First-principles data

Compound	Symmetry	Case	Method	d(Ta–N) of the most stretched bond at tensile strain ε = 12.5% [Å]	d(Ta–N) of the most stretched bond at tensile strain ε = 15% [Å]	d(Ta–N) of the most stretched bond at tensile strain ε = 17.5% [Å]	d(Ta–N) of the most stretched bond at tensile strain ε = 20% [Å]	d(Ta–N) of the most stretched bond at tensile strain ε = 22.5% [Å]
TaN	P-6m2	WC-type structure, in tension along [10-10], other stresses relaxed	r²SCAN	2.397	2.446	2.504	2.580	2.657